CdI2, sheet, +2% biaxial strain in its plane
functional: vdW-DF2
E_vac − E_VBM: 6.81 eV

antimony telluride, sheet
functional: r2SCAN+D4
E_vac − E_VBM: 4.88 eV

BiSrO₂F, sheet
functional: DFT (PBEsol)
E_vac − E_VBM: 4.77 eV

hafnium nitride iodide, sheet, +2% biaxial strain in its plane
functional: optB88-vdW
E_vac − E_VBM: 5.54 eV

HSnPO₃, sheet, +2.25% uniaxial strain in its plane, at right angles to a shortest lattice vector
functional: DFT (r2SCAN)
E_vac − E_VBM: 6.40 eV

Si₄N₄Cl₃Br, sheet
functional: DFT (PBEsol)
remark: doubtful
E_vac − E_VBM: 6.37 eV

ordered W₀.₅Mo₀.₅O₃, sheet, -1% biaxial strain in its plane
functional: hybrid DFT (HSE06)
remark: doubtful
E_vac − E_VBM: 9.77 eV

arsenic trioxide, sheet
functional: HSE06@PBE
E_vac − E_VBM: 6.92 eV

MoSSe, sheet
functional: DFT (PBE)
remark: doubtful
E_vac − E_VBM: 5.25 eV

ZrHfSiGeTe₈, sheet, -1% uniaxial strain along a shortest lattice vector
functional: optB88-vdW
E_vac − E_VBM: 4.20 eV

magnesium indium selenide, sheet
functional: HSE06@PBE
E_vac − E_VBM: 5.84 eV

Bi₂SSeTe, sheet, -1.5% biaxial strain in its plane
functional: DFT (PBEsol)
remark: doubtful
E_vac − E_VBM: 5.79 eV

lead selenide, sheet
functional: DFT (PBE)
E_vac − E_VBM: 4.49 eV

GeBi₂Te₄, sheet, +1% uniaxial strain along a shortest lattice vector
functional: WC
remark: doubtful
E_vac − E_VBM: 4.66 eV

ordered Hf₀.₈Zr₀.₂S₂, sheet
functional: LAK
E_vac − E_VBM: 6.74 eV

TaInS₂Se₂, sheet
functional: DFT (PBE)
remark: doubtful
E_vac − E_VBM: 5.64 eV